Computed values

[Boltzmann equation in r2SCAN] Ba₅OS₄ (I4, No. 79): mean relative phonon linewidth at 300 K (BTE, r2SCAN) = 32.14 %